Simulation summary

[PBE] ZrSi₃C₄ (P3m1, No. 156): volume = 11.9 Å³/atom
[PBE] trinickel boride (R-3c, No. 167): mass per unit volume = 7.649 g/cc, average nearest-neighbour interatomic distance = 1.930 angstrom, unit-cell parameter a = 4.597 angstrom, lattice parameter c = 13.30 angstrom, ⟨d⟩ from the B site to its 6 NNs = 1.930 angstrom [measured: Ni3B (orthorhombic, Pnma): density = 8.2 g/cm³ (theoretical density from lattice)]
[MACE-MPA-0 (machine-learned potential)] ZrSi₂N₄ (P2₁/m, No. 11): enthalpy of formation = -1.09 eV/atom
[PBEsol] MoIn₄ (Immm, No. 71): average nearest-neighbour interatomic distance = 2.772 angstrom, unit-cell parameter a = 4.706 angstrom, cell parameter along the b axis = 6.124 angstrom, lattice parameter c = 8.078 angstrom, ⟨d⟩ from the In site to its 7 NNs = 2.921 angstrom